gas-phase reaction SiCl3(CH2CH2CH3) + SiF(OH)(OSiH3)2 → SiCl2(CH2CH2CH3)(OSiF(OSiH3)2) + HCl, second reactant: a molecular model of a silanol beside a fluoride; surface modeled: silica / transition-state theory with Eckart tunneling on PW6B95-D3(BJ)//ωB97X-D3(BJ) (remark: not checked against measurements; part of the path wasn't followed, so the barrier may be higher) / base-10 logarithm of the limiting high-pressure rate constant k∞ in cm³ molecule⁻¹ s⁻¹ at 100 °C: -25.7 / base-10 logarithm of the limiting high-pressure rate constant k∞ in cm³ molecule⁻¹ s⁻¹ at 200 °C: -24.0 / base-10 logarithm of the limiting high-pressure rate constant k∞ in cm³ molecule⁻¹ s⁻¹ at 300 °C: -22.9 / base-10 logarithm of the limiting high-pressure rate constant k∞ in cm³ molecule⁻¹ s⁻¹ at 400 °C: -22.1
gas-phase reaction Si(CH3)3(OCH3) + HOSiH2OSiH2OH → Si(CH3)3(OSiH2OSiH2OH) + CH3OH, path: proton relay through the neighboring OH; second reactant: a molecular model of a pair of neighbouring silanols; surface modeled: silica / transition-state theory with Eckart tunneling on ωB97M-V//ωB97X-D3(BJ) (remark: not checked against measurements; the direct proton transfer may be lower) / base-10 logarithm of the limiting high-pressure rate constant k∞ in cm³ molecule⁻¹ s⁻¹ at 100 °C: -33.8 / base-10 logarithm of the limiting high-pressure rate constant k∞ in cm³ molecule⁻¹ s⁻¹ at 200 °C: -30.5 / base-10 logarithm of the limiting high-pressure rate constant k∞ in cm³ molecule⁻¹ s⁻¹ at 300 °C: -28.2 / base-10 logarithm of the limiting high-pressure rate constant k∞ in cm³ molecule⁻¹ s⁻¹ at 400 °C: -26.6
gas-phase reaction HfCl4 + cyclo[OSiH2OSiH2] → Hf(OSiH2OSiH2Cl)Cl3, second reactant: a molecular model of a siloxane ring of two Si; surface modeled: silica / transition-state theory with Eckart tunneling on PBE0-D3(BJ)//ωB97X-D3(BJ) (remark: not checked against measurements; overstated, as the saddle lies below the reactants) / base-10 logarithm of the limiting high-pressure rate constant k∞ in cm³ molecule⁻¹ s⁻¹ at 100 °C: -9.6 / base-10 logarithm of the limiting high-pressure rate constant k∞ in cm³ molecule⁻¹ s⁻¹ at 200 °C: -9.6 / base-10 logarithm of the limiting high-pressure rate constant k∞ in cm³ molecule⁻¹ s⁻¹ at 300 °C: -10.0 / base-10 logarithm of the limiting high-pressure rate constant k∞ in cm³ molecule⁻¹ s⁻¹ at 400 °C: -10.5
the gas-phase silylation AlH(CH3)2 + SiH2Cl2 → Al(SiHCl2)(CH3)2 + H2 / transition-state theory with Eckart tunneling on CCSD(T)//ωB97X-D3(BJ) (remark: not checked against measurements) / base-10 logarithm of the limiting high-pressure rate constant k∞ in cm³ molecule⁻¹ s⁻¹ at 100 °C: -30.0 / base-10 logarithm of the limiting high-pressure rate constant k∞ in cm³ molecule⁻¹ s⁻¹ at 200 °C: -26.8 / base-10 logarithm of the limiting high-pressure rate constant k∞ in cm³ molecule⁻¹ s⁻¹ at 300 °C: -24.6 / base-10 logarithm of the limiting high-pressure rate constant k∞ in cm³ molecule⁻¹ s⁻¹ at 400 °C: -23.1